First-principles data

Formula, Symmetry, System, Theory, Remark, "Principal HFCC A(⁷³Ge), smallest in magnitude [MHz]", "Principal HFCC A(⁷³Ge), intermediate in magnitude [MHz]", Germanium-73 hyperfine interaction along the principal axis of strongest coupling [MHz]
diamond-cubic Ge, Fd-3m, "substitutional Fe, at the measured lattice, charge -2, spin 2, about D2d symmetry, nucleus: Ge with 4 Ge at 2.43 to 2.46 Å, 4.01 Å from the atom with the most spin, mean of 4 alike", HSE06, the isotropic part lacks core polarization, -1.64, -1.65, -1.86
wurtzite AlN, P63mc, "Ge on Al's site next to O on N's site, charge +1, spin 1/2, about Cs symmetry, nucleus: Ge with 3 N at 1.89 to 1.90 Å, part of the defect and with the most spin", HSE06, this charge is never the stable one; the isotropic part lacks core polarization, -537, -537, -602
rutile GeO2, P42/mnm, "Ni on Ge's site, charge -1, spin 1/2, about D2h symmetry, nucleus: Ge with 6 O at 1.81 to 1.92 Å, 3.43 Å from the atom with the most spin, mean of 4 alike", HSE06, the isotropic part lacks core polarization, -3.02, -3.05, -3.83